First-principles data

formula, space group, system, functional, remark, net moment [μB per atom]
trigonal Ba₃FeBi₂O₉, P3̄m1, shear strain of +6.75% between the [112̄0] and [11̄00] directions, HSE06, -, 0.31
B2 MnPd, Pm-3m, +2.4% biaxial strain in the (001) plane, SCAN, not the ground state, 2.26